Relaxed structures from a DFT study of interstitial Pd in Al7BN8 (Cm)

They can include metastable forms and reference structures, such as a clean host or a free molecule. Learned potentials proposed many of the starting structures, and made any amorphous part.

A periodic cell (Al42B6N48Pd, charge +2), relaxed in r2SCAN with forces of up to 0.26 eV/Å left:
97
Lattice="9.7657 0 0.0055 4.8829 -9.1373 0.0027 -0.0177 0 -10.5579" pbc="T T T"
Al 9.902 -9.111 -10.538
Al 5.019 -6.117 -10.542
Al 4.91 -3.044 -10.547
N 8.028 -3.046 -10.452
Al 9.951 -3.045 -10.55
Al 7.381 -4.712 -9.796
Al 7.382 -1.383 -9.793
Al 2.555 -4.585 -9.708
N 10.472 -4.602 -9.717
Al 2.556 -1.509 -9.707
N 10.472 -1.488 -9.717
Al 7.4 -7.683 -9.638
N 5.516 -7.646 -9.621
N 10.397 -7.58 -9.617
Al 12.282 -7.545 -9.636
N 5.518 -4.552 -9.618
N 5.52 -1.538 -9.617
N 8.159 -5.051 -8.13
N 8.158 -1.042 -8.125
Al 9.999 -4.756 -7.963
Al 10 -1.333 -7.963
Al 4.963 -7.582 -7.853
Al 4.924 -4.626 -7.863
Pd 8.041 -3.047 -7.902
Al 4.924 -1.466 -7.863
N 7.946 -7.853 -7.776
Al 9.844 -7.646 -7.848
N 12.829 -7.379 -7.776
N 3.015 -4.649 -7.816
N 3.02 -1.453 -7.819
N 10.201 -3.046 -7.077
N 5.77 -9.078 -6.975
B 7.36 -9.109 -6.96
Al 12.273 -8.99 -6.977
Al 7.393 -6.239 -6.982
N 5.562 -6.074 -6.976
N 10.653 -6.147 -6.974
B 12.243 -6.118 -6.962
Al 2.444 -3.048 -7.02
N 5.559 -0.017 -6.975
N 5.686 -3.044 -6.88
B 6.962 -3.043 -6.26
N 12.762 -6.079 -5.389
N 2.996 -0.015 -5.396
Al 4.998 -9.127 -5.254
Al 9.764 -9.134 -5.259
Al 4.881 -6.094 -5.263
N 8.002 -6.087 -5.251
Al 9.882 -6.102 -5.253
N 3.019 -3.047 -5.269
Al 9.737 -3.046 -5.243
N 8.001 -0.003 -5.25
Al 4.843 -3.046 -5.086
N 7.786 -3.045 -5.123
N 5.504 -7.588 -4.365
Al 7.381 -7.609 -4.369
N 10.386 -7.639 -4.362
Al 12.262 -7.62 -4.365
Al 2.456 -4.56 -4.357
N 10.346 -4.545 -4.369
Al 2.455 -1.534 -4.357
N 10.346 -1.546 -4.369
N 5.465 -4.596 -4.319
N 5.464 -1.496 -4.319
Al 7.333 -4.704 -4.227
Al 7.333 -1.387 -4.225
N 12.817 -7.726 -2.551
Al 4.965 -7.623 -2.591
Al 9.849 -7.607 -2.588
N 7.936 -7.505 -2.556
Al 9.855 -4.587 -2.568
Al 9.856 -1.504 -2.568
N 7.94 -4.712 -2.462
Al 4.944 -4.568 -2.531
N 3.037 -4.434 -2.534
N 3.037 -1.658 -2.536
Al 4.943 -1.522 -2.53
N 7.942 -1.383 -2.461
N 10.602 -3.045 -1.757
N 5.572 -9.124 -1.74
Al 7.404 -9.135 -1.714
N 10.608 -9.124 -1.732
B 12.252 -9.075 -1.724
B 7.367 -6.157 -1.728
N 5.723 -6.103 -1.736
N 10.452 -6.103 -1.737
Al 12.285 -6.095 -1.712
B 2.477 -3.049 -1.742
N 5.573 -3.045 -1.702
Al 7.407 -3.047 -1.683
N 12.782 -9.041 -0.213
N 7.898 -6.19 -0.22
N 3.047 -3.047 -0.162
Al 4.922 -9.12 -0.028
Al 9.802 -6.107 -0.025
N 12.95 -6.087 0.004
N 3.184 -0.005 0

A periodic cell (Al42B6N48Pd, charge +4), relaxed in r2SCAN with forces of up to 0.17 eV/Å left:
97
Lattice="9.7657 0 0.0055 4.8829 -9.1373 0.0027 -0.0177 0 -10.5579" pbc="T T T"
Al 9.846 -9.101 -10.551
N 7.977 -9.103 -10.545
Al 9.698 -6.093 -10.534
N 12.861 -6.144 -10.542
N 8.049 -3.056 -10.451
Al 9.696 -0.013 -10.533
Al 2.621 -4.56 -9.823
Al 2.622 -1.551 -9.823
N 5.369 -4.555 -9.68
Al 7.212 -4.594 -9.702
N 5.369 -1.556 -9.682
Al 7.211 -1.518 -9.703
N 5.448 -7.673 -9.594
Al 7.327 -7.649 -9.617
N 10.33 -7.573 -9.595
Al 12.211 -7.598 -9.617
N 10.397 -4.554 -9.603
N 10.397 -1.552 -9.602
Pd 9.106 -3.052 -8.561
N 2.966 -4.549 -7.987
N 2.965 -1.569 -7.988
Al 4.864 -4.578 -7.893
Al 4.863 -1.532 -7.896
Al 9.799 -7.69 -7.836
Al 4.916 -7.555 -7.836
Al 10.872 -4.773 -7.796
N 7.677 -4.322 -7.83
N 7.674 -1.786 -7.831
Al 1.107 -1.334 -7.801
N 7.901 -7.652 -7.716
N 12.783 -7.594 -7.715
N 5.511 -6.035 -7.004
Al 2.727 -3.059 -6.974
N 5.513 -3.053 -6.988
B 7.097 -3.054 -6.954
N 10.482 -3.054 -7.002
N 5.51 -0.073 -7.005
N 5.787 -8.936 -6.89
N 10.669 -6.309 -6.89
Al 7.368 -5.982 -6.948
Al 7.366 -0.125 -6.948
B 7.275 -8.633 -6.703
B 12.159 -6.609 -6.705
N 7.868 -9.043 -5.37
N 12.752 -6.203 -5.369
N 7.781 -3.053 -5.414
Al 4.891 -6.106 -5.254
Al 9.689 -3.054 -5.291
Al 4.891 -0.001 -5.255
Al 4.951 -9.117 -5.199
N 7.981 -6.067 -5.234
Al 9.835 -6.127 -5.198
N 3.099 -3.052 -5.234
Al 4.975 -3.054 -5.195
N 7.98 -0.04 -5.234
Al 2.465 -4.573 -4.379
N 10.354 -4.557 -4.405
Al 2.462 -1.534 -4.376
N 10.352 -1.549 -4.405
N 10.361 -7.651 -4.311
Al 12.232 -7.72 -4.278
N 5.479 -7.593 -4.311
Al 7.35 -7.524 -4.279
N 5.465 -4.608 -4.345
Al 7.333 -4.587 -4.338
N 5.465 -1.499 -4.346
Al 7.334 -1.52 -4.337
Al 4.947 -4.584 -2.576
Al 9.815 -4.607 -2.625
N 3.029 -4.473 -2.563
N 3.028 -1.636 -2.561
Al 4.946 -1.524 -2.577
Al 9.816 -1.498 -2.625
N 12.785 -7.779 -2.477
Al 4.932 -7.641 -2.542
Al 9.817 -7.603 -2.54
N 7.904 -7.467 -2.477
N 7.911 -4.696 -2.498
N 7.91 -1.409 -2.494
B 2.477 -3.056 -1.859
N 10.603 -3.052 -1.878
Al 7.356 -9.129 -1.716
N 10.575 -9.134 -1.719
B 12.195 -9.136 -1.706
N 5.696 -6.109 -1.723
B 7.312 -6.116 -1.705
N 10.402 -6.073 -1.681
Al 12.242 -6.118 -1.713
N 5.561 -3.053 -1.734
Al 7.392 -3.054 -1.722
N 0.634 -0.033 -1.686
N 2.96 -3.056 -0.299
Al 10.072 -3.054 -0.172
N 7.828 -6.097 -0.082
Al 4.856 -3.056 -0.073
N 7.826 -0.015 -0.083
Al 4.983 -6.149 0.002

A periodic cell (Al42B6N48Pd), relaxed in r2SCAN with forces of up to 0.15 eV/Å left:
97
Lattice="9.7657 0 0.0055 4.8829 -9.1373 0.0027 -0.0177 0 -10.5579" pbc="T T T"
Al 9.89 -9.11 -10.539
Al 5.008 -6.119 -10.542
Al 7.372 -4.676 -9.808
Al 7.369 -1.413 -9.812
Al 2.556 -4.587 -9.679
N 10.474 -4.591 -9.706
Al 2.558 -1.507 -9.679
N 10.478 -1.501 -9.707
Al 7.395 -7.666 -9.641
N 5.508 -7.647 -9.626
N 10.393 -7.582 -9.624
Al 12.28 -7.567 -9.637
N 5.499 -4.557 -9.636
N 5.497 -1.534 -9.637
N 8.15 -5.094 -8.177
N 8.157 -0.984 -8.186
Pd 7.924 -3.037 -8.073
Al 4.954 -7.607 -7.855
Al 9.84 -7.625 -7.852
Al 9.949 -4.656 -7.933
Al 9.953 -1.433 -7.934
N 7.938 -7.87 -7.784
N 12.818 -7.357 -7.78
N 3.051 -4.654 -7.807
Al 4.957 -4.596 -7.843
Al 4.957 -1.495 -7.844
N 3.052 -1.439 -7.806
N 5.767 -9.114 -6.999
Al 12.284 -8.987 -7.01
Al 7.399 -6.241 -7.011
N 5.565 -6.091 -6.985
N 10.646 -6.112 -6.997
B 12.25 -6.077 -6.996
Al 2.492 -3.047 -6.977
N 10.4 -3.046 -7.013
B 2.486 -0.014 -7
N 5.567 -0.001 -6.984
N 5.571 -3.045 -6.814
B 7 -3.043 -6.431
N 12.764 -6.071 -5.384
N 2.999 -0.023 -5.39
N 12.891 -9.135 -5.27
Al 4.884 -6.092 -5.273
N 8.008 -6.095 -5.271
Al 9.89 -6.091 -5.272
Al 9.746 -3.046 -5.285
Al 0.125 -0.001 -5.278
Al 4.884 -0.001 -5.272
N 3.05 -3.046 -5.218
N 7.777 -3.047 -5.187
Al 4.872 -3.046 -5.091
N 5.503 -7.596 -4.371
Al 7.381 -7.609 -4.388
N 10.386 -7.633 -4.369
Al 12.264 -7.621 -4.386
Al 2.459 -4.553 -4.352
N 10.348 -4.546 -4.365
Al 2.459 -1.54 -4.352
N 10.348 -1.545 -4.365
Al 7.342 -4.674 -4.284
N 5.471 -4.61 -4.314
N 5.472 -1.483 -4.314
Al 7.344 -1.419 -4.284
N 12.808 -7.723 -2.564
Al 4.958 -7.628 -2.596
Al 9.841 -7.601 -2.594
N 7.927 -7.509 -2.566
Al 9.845 -4.586 -2.578
Al 9.846 -1.506 -2.578
N 7.933 -4.721 -2.509
Al 4.95 -4.575 -2.541
N 3.041 -4.442 -2.523
N 3.04 -1.652 -2.523
Al 4.95 -1.517 -2.541
N 7.935 -1.375 -2.509
N 10.612 -3.046 -1.766
N 5.558 -9.129 -1.733
N 10.595 -9.116 -1.738
B 12.247 -9.077 -1.742
B 7.365 -6.153 -1.743
N 5.714 -6.112 -1.74
N 10.442 -6.099 -1.732
Al 12.277 -6.095 -1.708
B 2.477 -3.048 -1.735
N 5.57 -3.046 -1.717
Al 7.41 -3.047 -1.734
Al 2.51 0.001 -1.714
N 12.769 -9.056 -0.243
N 7.888 -6.175 -0.241
N 3.048 -3.048 -0.155
Al 9.794 -6.091 -0.006
N 12.937 -6.094 0.006
Al 4.926 -3.047 0.002
N 8.07 -3.045 -0.01
Al 9.968 -3.046 -0.001
Al 0.026 -0.003 -0.009
N 3.17 0.001 0

A periodic cell (Al42B6N48Pd, charge -2), relaxed in r2SCAN with forces of up to 0.23 eV/Å left:
97
Lattice="9.7657 0 0.0055 4.8829 -9.1373 0.0027 -0.0177 0 -10.5579" pbc="T T T"
Al 9.87 -9.093 -10.54
Al 4.988 -6.136 -10.54
N 12.898 -6.079 -10.535
N 3.133 -0.015 -10.541
Al 7.394 -4.675 -9.86
Al 7.389 -1.41 -9.875
Al 2.562 -4.571 -9.666
N 10.48 -4.587 -9.685
Al 2.568 -1.526 -9.667
N 5.515 -1.521 -9.652
N 10.49 -1.511 -9.688
N 5.494 -7.662 -9.617
Al 7.382 -7.679 -9.629
N 10.381 -7.569 -9.617
Al 12.269 -7.557 -9.625
N 5.518 -4.571 -9.648
N 8.144 -5.083 -8.19
N 8.166 -0.965 -8.218
Pd 7.926 -3.019 -8.14
Al 4.954 -4.602 -7.86
Al 9.939 -4.643 -7.917
Al 4.957 -1.492 -7.863
Al 9.951 -1.441 -7.92
N 7.938 -7.87 -7.772
Al 4.948 -7.619 -7.848
Al 9.838 -7.616 -7.847
N 12.814 -7.35 -7.766
N 3.052 -4.65 -7.797
N 3.056 -1.442 -7.796
N 5.767 -9.116 -6.988
Al 12.289 -8.998 -7.011
Al 7.403 -6.227 -7.011
N 5.563 -6.094 -6.99
N 10.642 -6.11 -6.988
B 12.252 -6.073 -6.976
Al 2.48 -3.046 -6.952
N 10.387 -3.046 -6.977
B 2.49 -0.014 -6.978
N 5.568 -0.002 -6.989
N 5.532 -3.047 -6.848
B 6.962 -3.039 -6.517
N 12.772 -6.07 -5.383
N 3.009 -0.024 -5.388
Al 4.896 -6.087 -5.264
N 8.004 -6.091 -5.268
Al 9.886 -6.09 -5.26
N 7.755 -3.051 -5.318
Al 0.123 -0.003 -5.264
Al 4.898 -0.009 -5.263
N 8.006 -0.005 -5.273
N 3.057 -3.048 -5.203
Al 9.713 -3.046 -5.213
Al 4.881 -3.048 -5.089
N 5.497 -7.597 -4.366
Al 7.378 -7.608 -4.373
N 10.379 -7.635 -4.367
Al 12.26 -7.623 -4.373
N 10.368 -4.568 -4.366
N 10.369 -1.525 -4.367
Al 2.465 -4.553 -4.321
N 5.495 -4.606 -4.326
Al 2.465 -1.543 -4.321
N 5.497 -1.491 -4.326
Al 7.39 -4.623 -4.247
Al 7.392 -1.473 -4.247
Al 4.926 -7.678 -2.585
N 7.905 -7.601 -2.559
Al 9.809 -7.554 -2.585
N 12.785 -7.629 -2.562
Al 9.709 -4.433 -2.599
Al 9.709 -1.661 -2.598
N 7.826 -4.962 -2.457
Al 5.016 -4.592 -2.534
N 3.104 -4.43 -2.513
N 3.102 -1.666 -2.513
Al 5.016 -1.502 -2.534
N 7.827 -1.131 -2.457
Al 7.557 -3.047 -1.918
N 10.403 -6.019 -1.753
N 0.637 -0.075 -1.754
N 10.55 -9.05 -1.721
B 12.214 -8.989 -1.744
N 5.671 -6.179 -1.719
B 7.33 -6.239 -1.743
Al 12.248 -6.03 -1.707
B 2.541 -3.048 -1.727
N 5.652 -3.047 -1.736
N 10.751 -3.05 -1.72
Al 2.481 -0.065 -1.711
N 12.759 -8.998 -0.229
N 7.878 -6.229 -0.218
N 3.115 -3.048 -0.116
N 8.108 -3.045 -0.084
Al 9.786 -6.076 -0.02
Al 4.984 -3.048 -0.023
Al 10.001 -3.047 -0.02
Al 0.016 -0.021 -0.018

A periodic cell (Al42B6N48Pd, charge -4), relaxed in r2SCAN with forces of up to 0.27 eV/Å left:
97
Lattice="9.7657 0 0.0055 4.8829 -9.1373 0.0027 -0.0177 0 -10.5579" pbc="T T T"
Al 4.96 -6.092 -10.537
Al 9.734 -6.122 -10.496
N 12.848 -6.134 -10.485
Al 4.826 -3.059 -10.539
Al 9.843 -3.082 -10.462
N 7.966 -3.046 -10.5
Al 12.209 -7.751 -9.795
Al 7.347 -7.689 -9.779
N 5.511 -7.639 -9.756
N 10.309 -7.691 -9.709
Al 2.425 -1.507 -9.683
N 5.457 -4.555 -9.627
N 10.358 -4.623 -9.552
Al 7.338 -4.538 -9.604
N 5.467 -1.566 -9.633
Al 7.357 -1.525 -9.611
N 10.301 -1.496 -9.633
Al 2.475 -4.648 -9.505
N 13.101 -8.431 -8.322
N 7.709 -7.92 -7.951
Al 5.036 -7.751 -7.956
Al 9.59 -7.642 -7.911
Al 4.88 -1.55 -7.86
Al 9.705 -1.519 -7.857
N 2.984 -1.419 -7.873
Al 9.729 -4.692 -7.763
Al 5.047 -4.594 -7.813
N 7.791 -4.443 -7.754
N 7.82 -1.844 -7.756
N 3.187 -4.444 -7.679
Pd 11.948 -6.97 -7.489
B 2.389 -0.058 -7.103
N 5.55 -6.19 -7.02
Al 7.522 -6.225 -7.019
N 5.674 -3.057 -6.97
B 7.29 -3.107 -6.995
N 10.334 -2.998 -7.001
Al 7.317 -0.214 -6.999
N 0.789 -0.084 -7.014
N 5.453 -0.047 -6.996
Al 2.41 -2.904 -6.92
N 10.929 -5.452 -6.569
B 12.359 -5.319 -6.49
N 7.813 -9.131 -5.614
N 7.861 -3.062 -5.355
N 12.882 -9.135 -5.272
Al 9.756 -3.027 -5.252
Al 0.133 -0.008 -5.268
Al 9.677 -9.117 -5.247
Al 5.021 -6.087 -5.24
N 7.946 -6.134 -5.178
Al 9.827 -6.041 -5.223
Al 4.963 -3.036 -5.236
N 3.08 -2.948 -5.175
N 3.163 -5.891 -5.143
N 10.396 -7.587 -4.38
Al 12.276 -7.584 -4.399
N 5.492 -1.501 -4.37
Al 7.362 -1.503 -4.366
Al 7.429 -7.745 -4.267
N 5.512 -7.618 -4.34
Al 7.389 -4.596 -4.319
N 5.527 -4.549 -4.321
N 10.379 -1.532 -4.33
Al 2.536 -1.358 -4.255
N 10.312 -4.49 -4.217
Al 2.436 -4.409 -4.208
Al 9.742 -7.652 -2.604
Al 4.961 -7.625 -2.578
Al 4.927 -4.535 -2.561
Al 4.825 -1.49 -2.619
Al 9.855 -1.542 -2.56
N 7.921 -1.427 -2.558
N 12.8 -7.74 -2.544
N 7.877 -4.635 -2.459
Al 9.774 -4.594 -2.477
N 7.857 -7.28 -2.397
N 3.015 -4.48 -2.418
N 2.953 -1.879 -2.384
Al 2.547 -0.017 -1.917
B 7.33 -0.059 -1.785
N 5.701 -0.026 -1.776
N 5.651 -6.051 -1.722
N 10.393 -6.134 -1.682
Al 12.233 -6.131 -1.678
B 7.324 -6.018 -1.679
N 5.497 -3.005 -1.704
Al 7.34 -3.004 -1.677
N 0.664 -0.01 -1.743
B 2.434 -3.128 -1.622
N 10.535 -3.088 -1.642
N 7.84 -0.083 -0.304
N 7.86 -6.047 -0.073
N 3.104 -0.063 -0.096
N 2.95 -3.116 -0.022
Al 4.962 -0.069 -0.044
Al 9.73 -0.008 -0.031

A periodic cell (Al42B6N48Pd, charge -3, atomic moments summing to 0.5 μB), relaxed in r2SCAN with forces of up to 0.23 eV/Å left:
97
Lattice="9.7657 0 0.0055 4.8829 -9.1373 0.0027 -0.0177 0 -10.5579" pbc="T T T"
Al 9.873 -9.096 -10.542
Al 4.988 -6.14 -10.532
N 12.896 -6.094 -10.531
N 3.135 -0.013 -10.542
Al 7.396 -1.425 -9.883
Al 7.404 -4.656 -9.831
Al 2.567 -4.583 -9.657
N 10.481 -4.592 -9.677
Al 2.588 -1.531 -9.667
N 10.517 -1.525 -9.699
N 5.484 -7.674 -9.618
Al 7.373 -7.677 -9.632
N 10.378 -7.569 -9.623
Al 12.271 -7.584 -9.618
N 5.524 -4.578 -9.641
N 5.519 -1.52 -9.648
N 8.238 -0.871 -8.309
N 8.126 -5.048 -8.159
Pd 7.936 -2.958 -8.098
Al 9.834 -7.604 -7.853
Al 9.92 -4.625 -7.909
Al 9.969 -1.452 -7.933
N 7.931 -7.864 -7.782
Al 4.915 -7.649 -7.848
N 12.787 -7.368 -7.754
N 3.053 -4.657 -7.797
Al 4.97 -4.599 -7.839
Al 4.967 -1.509 -7.841
N 3.052 -1.439 -7.796
N 5.773 -9.125 -6.987
N 10.422 -9.12 -6.996
Al 12.269 -9.088 -7.006
Al 7.389 -6.225 -7.017
N 5.549 -6.121 -6.994
N 10.632 -6.098 -6.991
B 12.242 -6.083 -6.981
N 10.4 -3.045 -6.962
B 2.488 -0.018 -6.987
Al 2.493 -3.052 -6.945
N 5.515 -3.058 -6.858
B 6.953 -2.699 -6.434
N 12.764 -6.066 -5.382
N 3.004 -0.029 -5.386
N 12.913 -9.107 -5.272
Al 4.885 -6.1 -5.27
N 8.006 -6.122 -5.282
Al 9.885 -6.088 -5.262
Al 0.136 -0.009 -5.26
Al 4.886 -0.006 -5.273
N 3.059 -3.053 -5.193
N 7.775 -3.068 -5.219
Al 9.707 -3.047 -5.195
Al 4.888 -3.061 -5.114
N 5.499 -7.6 -4.358
Al 7.375 -7.62 -4.371
N 10.376 -7.635 -4.367
Al 12.257 -7.613 -4.383
N 10.373 -4.574 -4.358
N 10.383 -1.527 -4.356
Al 7.368 -4.666 -4.292
Al 2.467 -4.554 -4.311
N 5.481 -4.621 -4.334
Al 2.474 -1.551 -4.312
N 5.471 -1.487 -4.333
Al 7.367 -1.435 -4.312
Al 4.916 -7.693 -2.581
N 7.897 -7.607 -2.555
N 12.776 -7.629 -2.571
Al 9.801 -7.549 -2.586
Al 9.7 -4.397 -2.594
Al 9.7 -1.704 -2.595
N 7.807 -4.966 -2.497
Al 5.032 -4.601 -2.538
N 3.125 -4.441 -2.506
N 3.12 -1.67 -2.503
Al 5.028 -1.506 -2.538
N 7.803 -1.142 -2.513
Al 7.584 -3.051 -1.924
B 12.201 -9.006 -1.774
B 7.318 -6.229 -1.752
N 10.397 -6.012 -1.754
N 10.542 -9.048 -1.728
N 5.666 -6.192 -1.714
Al 12.246 -6.033 -1.706
B 2.569 -3.057 -1.709
N 5.667 -3.052 -1.739
N 10.803 -3.059 -1.7
N 0.626 -0.093 -1.75
Al 2.475 -0.076 -1.709
N 12.743 -9.015 -0.265
N 7.873 -6.214 -0.216
N 3.142 -3.06 -0.104
N 8.112 -3.051 -0.091
Al 9.784 -6.075 -0.02
Al 5.007 -3.055 -0.019
Al 10.007 -3.055 -0.022
Al 9.765 -0.042 -0.002

A periodic cell (Al42B6N48Pd, charge -1, atomic moments summing to 0.5 μB), relaxed in r2SCAN with forces of up to 0.22 eV/Å left:
97
Lattice="9.7657 0 0.0055 4.8829 -9.1373 0.0027 -0.0177 0 -10.5579" pbc="T T T"
N 8.039 -9.133 -10.55
Al 9.895 -9.113 -10.542
Al 5.009 -6.125 -10.532
N 12.916 -6.112 -10.541
Al 9.755 -0.024 -10.544
Al 7.384 -4.652 -9.782
Al 7.375 -1.431 -9.829
Al 2.555 -4.6 -9.669
N 10.47 -4.596 -9.702
Al 2.574 -1.515 -9.682
N 10.503 -1.52 -9.721
N 5.497 -7.66 -9.622
Al 7.385 -7.664 -9.633
N 10.393 -7.587 -9.626
Al 12.284 -7.599 -9.617
N 5.504 -4.561 -9.636
N 5.497 -1.537 -9.642
N 8.231 -0.876 -8.284
N 8.131 -5.043 -8.141
Pd 7.942 -2.955 -8.05
Al 9.842 -7.617 -7.853
Al 9.93 -4.638 -7.925
Al 9.973 -1.441 -7.946
N 7.938 -7.861 -7.785
Al 4.925 -7.633 -7.849
N 12.795 -7.368 -7.755
N 3.055 -4.66 -7.81
Al 4.972 -4.596 -7.831
Al 4.963 -1.513 -7.833
N 3.05 -1.435 -7.81
N 5.775 -9.122 -6.994
N 10.43 -9.13 -6.989
Al 12.274 -9.071 -6.996
Al 7.391 -6.229 -7.013
N 5.554 -6.114 -6.987
N 10.635 -6.102 -6.996
B 12.242 -6.085 -6.996
Al 2.503 -3.051 -6.974
N 10.413 -3.046 -6.999
B 2.486 -0.014 -7.003
N 5.544 -3.057 -6.84
B 6.977 -2.704 -6.379
N 12.763 -6.066 -5.382
N 2.999 -0.025 -5.386
N 12.916 -9.11 -5.259
Al 4.883 -6.1 -5.274
N 8.011 -6.113 -5.274
Al 9.889 -6.093 -5.273
Al 9.736 -3.047 -5.274
Al 0.137 -0.003 -5.272
Al 4.882 -0.009 -5.277
N 3.055 -3.054 -5.212
Al 4.883 -3.059 -5.118
N 7.813 -3.078 -5.142
N 5.512 -7.598 -4.363
Al 7.386 -7.612 -4.384
N 10.387 -7.639 -4.371
Al 12.267 -7.616 -4.39
N 10.355 -4.554 -4.358
Al 2.469 -1.548 -4.351
N 10.364 -1.545 -4.356
Al 7.346 -4.676 -4.311
Al 2.461 -4.557 -4.348
N 5.47 -4.619 -4.316
N 5.461 -1.489 -4.315
Al 7.347 -1.435 -4.342
N 12.808 -7.716 -2.571
Al 4.956 -7.632 -2.592
Al 9.841 -7.608 -2.596
N 7.929 -7.52 -2.56
Al 9.838 -4.596 -2.579
Al 9.835 -1.506 -2.579
N 7.924 -4.744 -2.516
Al 4.949 -4.581 -2.547
N 3.039 -4.45 -2.516
N 3.037 -1.657 -2.516
Al 4.948 -1.525 -2.547
N 7.92 -1.368 -2.536
B 12.244 -9.091 -1.761
Al 7.407 -3.051 -1.764
N 10.607 -3.053 -1.769
N 5.551 -9.134 -1.723
N 10.589 -9.124 -1.747
N 5.71 -6.113 -1.734
B 7.364 -6.143 -1.739
N 10.438 -6.106 -1.726
Al 12.275 -6.105 -1.7
B 2.478 -3.055 -1.734
N 5.567 -3.053 -1.721
Al 2.505 -0.005 -1.705
N 12.756 -9.068 -0.273
N 7.883 -6.168 -0.227
N 3.051 -3.062 -0.156
Al 9.79 -6.095 0.001
Al 4.929 -3.055 0.003
N 8.067 -3.051 -0.05
Al 9.959 -3.053 -0.005

A periodic cell (Al42B6N48Pd, charge +1, atomic moments summing to 0.8 μB), relaxed in r2SCAN with forces of up to 0.15 eV/Å left:
97
Lattice="9.7657 0 0.0055 4.8829 -9.1373 0.0027 -0.0177 0 -10.5579" pbc="T T T"
N 3.163 -0.002 -10.552
Al 9.901 -9.111 -10.532
Al 5.017 -6.117 -10.536
N 12.929 -6.09 -10.546
Al 4.913 -3.045 -10.542
N 8.039 -3.046 -10.503
Al 7.382 -4.696 -9.794
Al 7.383 -1.396 -9.793
Al 2.556 -4.585 -9.691
N 10.474 -4.597 -9.71
Al 2.556 -1.508 -9.691
N 10.474 -1.493 -9.709
Al 7.399 -7.674 -9.633
N 5.512 -7.646 -9.617
N 10.395 -7.581 -9.613
Al 12.281 -7.556 -9.631
N 5.514 -4.554 -9.615
N 5.515 -1.536 -9.614
N 8.16 -5.077 -8.149
N 8.161 -1.016 -8.147
Pd 8.003 -3.046 -7.964
Al 9.983 -4.721 -7.946
Al 9.985 -1.369 -7.945
N 7.943 -7.866 -7.774
Al 4.959 -7.592 -7.847
Al 9.842 -7.637 -7.843
N 12.826 -7.365 -7.772
N 3.03 -4.647 -7.809
Al 4.936 -4.609 -7.843
Al 4.936 -1.483 -7.842
N 3.032 -1.449 -7.811
N 5.771 -9.091 -6.978
B 7.366 -9.129 -6.97
Al 12.281 -8.988 -6.991
Al 7.398 -6.242 -6.994
N 5.564 -6.081 -6.974
N 10.653 -6.135 -6.976
B 12.248 -6.099 -6.97
Al 2.455 -3.047 -6.995
N 10.298 -3.046 -7.047
N 5.564 -0.01 -6.973
N 5.609 -3.045 -6.833
B 6.973 -3.046 -6.348
N 12.762 -6.073 -5.383
N 2.996 -0.02 -5.389
Al 4.999 -9.131 -5.258
Al 4.882 -6.093 -5.261
N 8.002 -6.091 -5.256
Al 9.883 -6.097 -5.256
Al 9.74 -3.046 -5.261
Al 4.882 0.001 -5.26
N 8.001 -0.001 -5.256
N 3.029 -3.046 -5.241
N 7.776 -3.046 -5.159
Al 4.853 -3.046 -5.086
N 5.504 -7.592 -4.362
Al 7.382 -7.61 -4.373
N 10.387 -7.636 -4.36
Al 12.264 -7.62 -4.37
N 10.346 -4.546 -4.364
N 10.345 -1.545 -4.364
Al 7.337 -4.686 -4.251
Al 2.457 -4.554 -4.35
N 5.466 -4.602 -4.31
Al 2.456 -1.538 -4.35
N 5.466 -1.49 -4.31
Al 7.337 -1.406 -4.251
N 12.812 -7.723 -2.553
Al 4.96 -7.623 -2.588
Al 9.844 -7.605 -2.586
N 7.931 -7.508 -2.556
Al 9.849 -4.586 -2.57
Al 9.849 -1.505 -2.57
N 7.936 -4.716 -2.48
Al 4.947 -4.571 -2.531
N 3.039 -4.437 -2.523
N 3.038 -1.656 -2.524
Al 4.946 -1.52 -2.531
N 7.937 -1.377 -2.48
N 10.605 -3.045 -1.757
N 5.565 -9.127 -1.733
Al 7.399 -9.136 -1.707
N 10.602 -9.121 -1.729
B 12.249 -9.077 -1.727
B 7.366 -6.154 -1.73
N 5.719 -6.106 -1.733
N 10.448 -6.101 -1.731
Al 12.283 -6.095 -1.705
B 2.477 -3.048 -1.733
N 5.571 -3.045 -1.701
Al 7.41 -3.046 -1.702
N 12.777 -9.049 -0.222
N 7.894 -6.183 -0.226
N 3.051 -3.046 -0.154
Al 4.916 -9.127 -0.015
Al 9.798 -6.101 -0.013
Al 9.968 -3.045 0.006
